First-principles data

At the DFT-PBE level, monoclinic Zr2TiNiSi4 (space group Pm) shows a shortest Zr–X distance (X in the first shell) of 2.700 angstrom and a longest Zr–neighbour distance in the first coordination sphere of 3.476 angstrom.